Calculated properties

| crystal | space group | theory | formation energy [eV/atom] |
|---|---|---|---|
| tetragonal TiTaC2 | P4/mmm | DFT (LDA) | -0.9 |
| BaCa3O4 | C2/m | DFT (PBE) | -2.7 |
| triclinic Ba2Ni7F18 | P-1 | PBE+U | -2.8 |
| trigonal Zn6SSe3Te2 | P3m1 | PET-OMat-S+D3(BJ) (machine-learned potential) | -0.6 |